First-principles data

[MS-PBEl] Ga2MgN4Sn [Pm], neutral Mg antisite on the Sn site, 32-atom cell (remark: doubtful: the moment doesn't fit the electron count, so bands are partly filled on this k-mesh): net μ_spin per cell = 1.835 μB, largest atomic spin magnetic moment = 0.535 μB
[PET-OMat-S (machine-learned potential)] Ga2Al2Te3Se3 [P1]: VRH shear modulus G = 18.94 GPa, Young's modulus E in the Hill approximation = 45.84 GPa, highest zone-center phonon frequency of the computed cell = 346.0 1/cm, ΔH_mix relative to GaAlTe3 (Cc) and GaAlSe3 (Cc) = 24.32 meV per atom, VRH Poisson's ratio = 0.210, speed of sound (longitudinal, polycrystalline) = 3.343 km s⁻¹
[HSE12s] (010) HfPdSi surface [P2_1/m], 3.9 Å film: calculated minimum vertical band gap = 0.428 eV
[SOGGA] iron hemiboride [I4/mcm], Pd atom occupying a Fe lattice site, 1 in 16 (remark: doubtful: it includes the strain energy of another functional's geometry): substitutional energy = 1.07 eV
[r²SCAN] Fe3C [P6322], neutral C interstitial, 24-atom cell (remark: doubtful: the cell's symmetry or starting geometry may have kept it from a lower structure): maximum host-atom displacement = 0.197 Å
[PBEsol] La4Se5Y [I4/mmm]: enthalpy of formation = -1.98 eV/atom
[r²SCAN] (100) N2TaZr3 surface [Cmcm], 11.4 Å film: DOS near EF (about ±0.2 eV) = 0.635 states/eV per atom
[PET-OMAD-S (machine-learned potential)] CN3Nb2Ta2 [P-3m1]: atomic volume = 10.9 Å³/atom
[GAM] Al2As5Ga4P [R3], Bi atom occupying an As lattice site (site 2 of 3), 1 in 20: calculated widest DOS gap near the Fermi level EF = 1.034 eV, calculated HOMO-LUMO energy gap ΔEHL = 1.034 eV
[PET-MAD-S 1.6 (machine-learned potential)] Cu2P8SiSn3Zn2 [C2]: enthalpy of formation = -0.17 eV/atom
[PET-MAD-S 1.6 (machine-learned potential)] (11-20) C2MoSi surface [R3m], 9.3 Å film: E_surf = 2.07 J/m^2
[r²SCAN] Zr2SiGe [Pmc21]: atomic volume = 18.2 Å³/atom
[r²SCAN] Al5Ru6Ti [I4/mmm], neutral Al antisite on the Ru site (next to 6 Al and 2 Ti), 24-atom cell, from the pure elements: energy of formation = -0.06 eV
[PBEsol] Ge5NiRu4 [C2/m]: enthalpy of formation = -0.21 eV/atom
[r²SCAN] Hf2FeSi2 [C2/m], neutral Hf vacancy (10-fold site), 30-atom cell: DOS near EF (about ±0.4 eV) = 0.552 states/eV per atom
[LDA] Cs2InCrBr6 [Fm-3m], neutral O interstitial, 30-atom cell, from the pure elements (remark: not the ground state; doubtful: it includes the strain energy of another functional's geometry): energy of formation = -0.33 eV
[GAM] Y4FeGa12 [Im-3m]: largest atomic spin magnetic moment = 2.259 μB
[r²SCAN] tetragonal zircon bismuth orthovanadate, Sc atom occupying a Bi lattice site, 1 in 6: calculated widest DOS gap near the Fermi level EF = 2.745 eV, calculated HOMO-LUMO energy gap ΔEHL = 2.745 eV
[DD-RSH-CAM] ordered Sn0.75Si0.25O2 [Immm]: calculated widest DOS gap near the Fermi level EF = 4.926 eV, calculated HOMO-LUMO energy gap ΔEHL = 4.926 eV
[PBEsol] CMn6N2 [P-31m]: atomic volume = 9.3 Å³/atom
[SOGGA] (110) NbO4Ru surface [I4_1md], 9.6 Å film: DOS near EF (about ±0.2 eV) = 0.437 states/eV per atom, degree of spin polarisation around EF = -21.27 %, largest atomic spin magnetic moment = 0.758 μB
[r²SCAN] Fe2Al [I4/mmm], (100) surface, 4.3 Å film: workfunction = 3.87 eV
[SCAN+rVV10] (001) iridium monoboride surface [Pnma], 8.1 Å film: workfunction = 5.15 eV
[SevenNet-0 (machine-learned potential)] AuO2Sr [C2/m], neutral Sr vacancy, 24-atom cell, from the pure elements: energy of formation = 6.09 eV
[HSE06] (10-10) Al6La2Pd surface [P-3m1], 15.7 Å film: calculated Eg = 0.00 eV
[PBEsol] (010) Al5NiRh6 surface [Cmmm], 18.8 Å film: calculated Eg = 0.00 eV
[r²SCAN] MgNi4Ga3 [R-3m]: unit-cell parameter a = 4.106 Å, c-axis length = 20.15 Å, density ρ = 7.928 g/cm3, avg. NN distance rNN = 2.449 Å, minimum atomic pair distance r_min = 2.384 Å
[HSE06] As2In6PSb3 [P3m1], Si atom occupying an As lattice site (site 2 of 2), 1 in 6: calculated HOMO-LUMO energy gap ΔEHL = 0.000 eV
[r²SCAN] TiRu2IrCo4 [C2/m], Zn substituting for Co (site 1 of 3), 1 in 16 (remark: doubtful: the cells may be in different spin or electronic states, so their differences needn't come from the stated change): DOS near EF (about ±0.4 eV) = 0.938 states/eV per atom, net μ_spin per cell = 27.7 μB
[SCAN] gamma-titanium monoaluminide [P4/mmm], In atom occupying an Al lattice site, 1 in 16: DOS near EF (about ±0.4 eV) = 0.785 states/eV per atom
[PBEsol] GeSiW [P4mm]: DOS near EF (about ±0.4 eV) = 0.203 states/eV per atom
[TM] AuLa2Si2Zn [P-6m2], neutral Au vacancy, 24-atom cell: DOS near EF (about ±0.4 eV) = 0.669 states/eV per atom